F-terminated m-ZrO₂(-111) (18.0 F nm⁻²), reaction Zr* + 4 F* + 3 Si(CH3)3(OCH3)(g) → Zr vacancy + ZrF(OCH3)3(g) + 3 SiF(CH3)3(g) at a top Zr atom (originally bonded to 6 F; already out on the surface, 6.4 Å from its lattice site), in a rebuilt form of the surface, 1.33 nm² cell
functional: rev-vdW-DF2//r²SCAN+rVV10
remark: r2SCAN+rVV10 missed its lab check on which materials etch; the surface has many rebuilt forms, and lower ones may exist; the surface is metastable, as it has a lower form
overall reaction energy, normalized per atom removed: 1.77 eV